Calculated properties

H2O adsorbed on a full inhibitor layer of 1-hexyne (bound by BuCCH + OH* → C6H9* + H2O; 5.0 per nm²) on amorphous HfO$_{2}$ with 6.7×10¹⁴ OH/cm² (supercell area of 1.19 nm²) was studied in transition-state theory on HSE06-D3(BJ)//r2SCAN+rVV10 (remark: r2SCAN+rVV10 missed its lab check on layers' densities and losses; one patch of a glass that a learned potential made; the reference surface relaxed to a lower form), where its activation energy of non-dissociative desorption at 250 °C (Arrhenius) equals 0.72 eV, its decadic logarithm of the molecular desorption rate constant in s⁻¹ at 150 °C equals 8.1, its decadic logarithm of the molecular desorption rate constant in s⁻¹ at 250 °C equals 9.8, its decadic logarithm of the molecular desorption rate constant in s⁻¹ at 350 °C equals 10.8 and its decadic logarithm of the molecular desorption rate constant in s⁻¹ at 450 °C equals 11.6.